Computed values

## La2RhPdP2 (space group P-6m2)
r2SCAN meta-GGA results
Vzz at the La nucleus: -4.81 ×10²¹ V/m²
ηQ(La): 0.00
magnitude of the La quadrupole coupling constant: 24.0 MHz
highest NQR transition frequency for La: 5.14 MHz
Vzz at the Rh nucleus: 12.9 ×10²¹ V/m²
ηQ(Rh): 0.00

## Sc2TiInC (space group P4/mmm, #123)
r2SCAN meta-GGA results
Vzz at the C nucleus: -0.64 ×10²¹ V/m²
ηQ(C): 0.02

## LaBi2O4F (space group P4/mmm, #123)
r2SCAN meta-GGA results
Vzz at the La nucleus: -16.5 ×10²¹ V/m²
ηQ(La): 0.00
magnitude of the La quadrupole coupling constant: 81.9 MHz
highest NQR transition frequency for La: 17.6 MHz
Vzz at the Bi nucleus: -26.2 ×10²¹ V/m²
ηQ(Bi): 0.00

## AgVF6 (space group P42/mcm, #132)
r2SCAN meta-GGA results
Vzz at the Ag nucleus: 1.43 ×10²¹ V/m²
ηQ(Ag): 0.00
Vzz at the V nucleus: 0.091 ×10²¹ V/m²
ηQ(V): 0.72
magnitude of the V quadrupole coupling constant: 0.115 MHz
highest NQR transition frequency for V: 0.023 MHz

## KRaAsS4 (space group P21/m)
r2SCAN+rVV10 results
Vzz at the As nucleus: 3.60 ×10²¹ V/m²
ηQ(As): 0.04
magnitude of the As quadrupole coupling constant: 27.0 MHz
highest NQR transition frequency for As: 13.5 MHz

## FeAl2O4 (space group I41/amd, #141)
r2SCAN+U results
Vzz at the O nucleus: 0.71 ×10²¹ V/m²
ηQ(O): 0.43
magnitude of the O quadrupole coupling constant: 0.439 MHz
highest NQR transition frequency for O: 0.127 MHz

## TiV3Ga2 (space group C2/m)
r2SCAN meta-GGA results
Vzz at the Ti nucleus: -3.04 ×10²¹ V/m²
ηQ(Ti): 0.87
magnitude of the Ti quadrupole coupling constant: 18.2 MHz
highest NQR transition frequency for Ti: 3.58 MHz

## Ca5Ni2Sb (space group I4/mcm, #140)
r2SCAN meta-GGA results
Vzz at the Ni nucleus: -2.51 ×10²¹ V/m²
ηQ(Ni): 0.95
magnitude of the Ni quadrupole coupling constant: 9.84 MHz
highest NQR transition frequency for Ni: 5.61 MHz
Vzz at the Sb nucleus: 4.66 ×10²¹ V/m²
ηQ(Sb): 0.00